Calculations on monoclinic K2Zn2ScInCl12 (#5) with DFT (r2SCAN) yield a formation energy referenced to the P312 phases of KZnInCl6 and KZnScCl6 of -0.029 meV per atom.